a-HfO2 with a surface OH coverage of 6.7 per nm², reaction O-H* + ZrCl4 → O-ZrCl3* + HCl at a full inhibitor layer of aniline (bound by aniline + OH* → C6H6N* + H2O; 4.2 per nm²), 10 Pa gas pressure, 1.19 nm² cell | transition-state theory on ωB97M-V//r²SCAN+rVV10 (remark: not checked against measurements; one patch of a glass that a learned potential made; with estimated vibrations) | Arrhenius activation energy referenced to the adsorbed state at 250 °C 0.97 eV | log10[k(250 °C)/s⁻¹] for the adsorbed precursor state reacting 3.8 | log10(k_−1/s⁻¹) for the reverse step at 250 °C 0.8 | log10 of the reaction probability per impingement at T = 250 °C -8.0